First-principles data

tetragonal ZnBeTe2 (I-42d), Te-site Sb / r2SCAN, against HSE06's band edges / dopant acceptor level above the VBM 0.59 eV / trap depth of the deepest defect level, relative to the nearest band edge 0.59 eV
trigonal LiAgGa2O4 (P-3m1), Ga-site Zn / r2SCAN, against HSE06's band edges / dopant acceptor level above the VBM 0.57 eV / trap depth of the deepest defect level, relative to the nearest band edge 0.57 eV
cubic Ba2HfGeO6 (Fm-3m), Ba-site K / r2SCAN, against HSE06's band edges / dopant acceptor level above the VBM 0.53 eV / trap depth of the deepest defect level, relative to the nearest band edge 0.53 eV
orthorhombic Rb5Li4CuMg2Zn3TeS9 (Imm2), S-site P / r2SCAN+rVV10, against HSE06's band edges / dopant acceptor level above the VBM 0.39 eV / trap depth of the deepest defect level, relative to the nearest band edge 0.39 eV
T2-MgAl2C2, Al-site Be / a hydrogen-like model (on r2SCAN+rVV10's band mass) (remark: a hydrogen-like estimate) / dopant acceptor level above the VBM 0.02 eV / trap depth of the deepest defect level, relative to the nearest band edge 0.02 eV
orthorhombic Ac3AlSe6 (Cmc2_1), Se-site As / r2SCAN, against HSE06's band edges / dopant acceptor level above the VBM 0.84 eV / trap depth of the deepest defect level, relative to the nearest band edge 0.84 eV
tetragonal Mg2PdO4 (P4_122), Mg-site Li / r2SCAN+rVV10, against HSE06's band edges / dopant acceptor level above the VBM 0.71 eV / trap depth of the deepest defect level, relative to the nearest band edge 0.71 eV
RbCaAgSnO4 (P21/m), Na on Ca's site / r2SCAN, against HSE06's band edges / dopant acceptor level above the VBM 0.57 eV / trap depth of the deepest defect level, relative to the nearest band edge 0.57 eV
cubic Be4SeS3 (P-43m), S-site P / r2SCAN+rVV10, against HSE06's band edges / dopant acceptor level above the VBM 1.43 eV / trap depth of the deepest defect level, relative to the nearest band edge 1.43 eV
monoclinic CaLaAgHgO4 (P2/c), Ca-site Na / r2SCAN, against HSE06's band edges / dopant acceptor level above the VBM 0.81 eV / trap depth of the deepest defect level, relative to the nearest band edge 0.81 eV
cubic KTl3Cl4 (Im-3m), Cl-site S / r2SCAN+rVV10, against HSE06's band edges / dopant acceptor level above the VBM 0.96 eV / trap depth of the deepest defect level, relative to the nearest band edge 0.96 eV
K3Y3AgMg3CdAlSe5S7 (P1), P on S's site / r2SCAN+rVV10, against HSE06's band edges / dopant acceptor level above the VBM 0.77 eV / trap depth of the deepest defect level, relative to the nearest band edge 0.77 eV
tetragonal Zr2SnO6 (P4_2/mnm), Zr-site Sc / r2SCAN, against HSE06's band edges / dopant acceptor level above the VBM 0.66 eV / trap depth of the deepest defect level, relative to the nearest band edge 0.66 eV
orthorhombic Li3MgCd2Te3Br3 (Pmn2_1), Br-site Se / r2SCAN, against HSE06's band edges / dopant acceptor level above the VBM 0.53 eV / trap depth of the deepest defect level, relative to the nearest band edge 0.53 eV
trigonal yttrium oxyselenide (Y2O2Se) (P-3m1), Se-site As / r2SCAN, against HSE06's band edges / dopant acceptor level above the VBM 1.20 eV / trap depth of the deepest defect level, relative to the nearest band edge 1.20 eV
orthorhombic ZnGa2TiN4 (Pmn2_1), Ga-site Mg / r2SCAN, against HSE06's band edges / dopant acceptor level above the VBM 0.35 eV / trap depth of the deepest defect level, relative to the nearest band edge 0.35 eV
orthorhombic Al3AsS3 (Cmc2_1), As-site Ge / r2SCAN+rVV10, against HSE06's band edges / dopant acceptor level above the VBM 1.01 eV / trap depth of the deepest defect level, relative to the nearest band edge 1.01 eV
Li2NdCuOSeS (Pmmn), N on O's site / a hydrogen-like model (on r2SCAN+rVV10's band mass) (remark: a hydrogen-like estimate; 4f levels left out) / dopant acceptor level above the VBM 0.05 eV / trap depth of the deepest defect level, relative to the nearest band edge 0.05 eV
tetragonal Mg2ZnBeTe4 (I-4), Mg-site Li / r2SCAN, against HSE06's band edges / dopant acceptor level above the VBM 0.41 eV / trap depth of the deepest defect level, relative to the nearest band edge 0.41 eV
rhombohedral LiAg2GaAl2O6 (R-3m), Al-site Be / r2SCAN, against HSE06's band edges / dopant acceptor level above the VBM 0.34 eV / trap depth of the deepest defect level, relative to the nearest band edge 0.34 eV
Ca3GeS4 (Pmn21), P on S's site / r2SCAN, against HSE06's band edges / dopant acceptor level above the VBM 0.24 eV / trap depth of the deepest defect level, relative to the nearest band edge 0.24 eV
alpha-silver gallate, Ga-site Zn / a hydrogen-like model (on r2SCAN's band mass) (remark: a hydrogen-like estimate) / dopant acceptor level above the VBM 0.09 eV / trap depth of the deepest defect level, relative to the nearest band edge 0.09 eV
cubic Ba2PtZrO6 (Fm-3m), Ba-site K / r2SCAN+rVV10, against HSE06's band edges / dopant acceptor level above the VBM 0.42 eV / trap depth of the deepest defect level, relative to the nearest band edge 0.42 eV
Al13AsP10Se3 (P3), Si on P's site / r2SCAN+rVV10, against HSE06's band edges / dopant acceptor level above the VBM 0.69 eV / trap depth of the deepest defect level, relative to the nearest band edge 0.69 eV
hexagonal Sr3SbBO3 (P6_3/mmc), O-site N / r2SCAN, against HSE06's band edges / dopant acceptor level above the VBM 0.87 eV / trap depth of the deepest defect level, relative to the nearest band edge 0.87 eV
NaY2CuO4 (P-3m1), Ca on Y's site / r2SCAN, against HSE06's band edges / dopant acceptor level above the VBM 0.56 eV / trap depth of the deepest defect level, relative to the nearest band edge 0.56 eV
LiMgAs (F-43m), Ge on As's site / r2SCAN+rVV10, against HSE06's band edges / dopant acceptor level above the VBM 0.75 eV / trap depth of the deepest defect level, relative to the nearest band edge 0.75 eV
monoclinic CaLaHgAuO4 (P2/m), Ca-site Na / r2SCAN, against HSE06's band edges / dopant acceptor level above the VBM 0.79 eV / trap depth of the deepest defect level, relative to the nearest band edge 0.79 eV
AlP (Pbca), Mg on Al's site / r2SCAN, against HSE06's band edges / dopant acceptor level above the VBM 0.33 eV / trap depth of the deepest defect level, relative to the nearest band edge 0.33 eV
Mg3ZnO4 (I-43m), Li on Mg's site / r2SCAN, against HSE06's band edges / dopant acceptor level above the VBM 1.06 eV / trap depth of the deepest defect level, relative to the nearest band edge 1.06 eV
monoclinic Sr2SnSiN4 (P2_1), Sr-site Na / r2SCAN, against HSE06's band edges / dopant acceptor level above the VBM 0.57 eV / trap depth of the deepest defect level, relative to the nearest band edge 0.57 eV
Ca4PBr5 (C2/m), Na on Ca's site / r2SCAN+rVV10, against HSE06's band edges / dopant acceptor level above the VBM 0.75 eV / trap depth of the deepest defect level, relative to the nearest band edge 0.75 eV